DFT results

r²SCAN+SOC run on MoW2N3 (P1, No. 1) finished: density of states within about 0.4 eV of the Fermi energy = 0.536 states/eV per atom
rVV10 run on Sn3TaS7Se (P3m1, No. 156), neutral Se on the S site (Se_S) (site 7 of 7), 36-atom cell finished: density of states within about 0.4 eV of the Fermi energy = 0.234 states/eV per atom
DFT-PBEsol run on GaPt6Ti (P4/mmm, No. 123) finished: density of states within about 0.4 eV of the Fermi energy = 0.486 states/eV per atom
BEEF-vdW run on Ir3Ca2Si (R-3m, No. 166), neutral vacancy on the Ca sublattice (V_Ca), 24-atom cell finished: density of states within about 0.4 eV of the Fermi energy = 0.775 states/eV per atom